First-principles data

Within r2SCAN+rVV10, Sb4Te2S in R-3m, #166 is found to have a shear modulus of 20 GPa and a Young's modulus of 49 GPa. Within r²SCAN, LiFe6Ge4 in R-3m, #166 is found to have a largest atomic moment of 2.58 μB, a magnetisation of 0.00 T, a size of the spin polarisation at Fermi level of 0.00 % and a lead of parallel spins over the best other order of -30 meV per magnetic atom. Within HSE06, MnSc4S7 in Cm, #8 is found to have a calculated band gap of 1.38 eV. Within r2SCAN, for one domain at 0 K, Mg2CdS3 in Cmc21 is found to have a size of the longitudinal piezoelectric coefficient d along c of 10.5 pC/N.